Calculations on Mo₄S₃Se₄Te in Pm, no. 6 (uniaxial [010] strain of +1%, laterally clamped) with LDA yield a computed smallest direct gap of 1.121 eV.